r²SCAN with hybrid band edges gives an amorphous LaYO3/4H-SiC stack (remark: a learned potential made the glass; this method failed a lab check: barrier for electrons) a conduction band offset (barrier for electrons) of -0.042 eV. r²SCAN+rVV10 with HSE06 band edges predicts that TiSi(210) deposited on ZrGeO4(001) (remark: this method failed a lab check: a barrier's change between two metals on one substrate) has a φBn of 1.19 eV and a φBp of 4.63 eV. r²SCAN+rVV10 with HSE06 band edges predicts that Sc(0001)/LaScO3(001) (orthorhombic perovskite structure) has a φBn of 1.12 eV. r²SCAN+rVV10 with HSE06 band edges gives Th(111) deposited on Y2Si2O7(010) (remark: this method failed a lab check: a barrier's change between two metals on one substrate) a φBn of 1.75 eV and a φBp of 4.87 eV.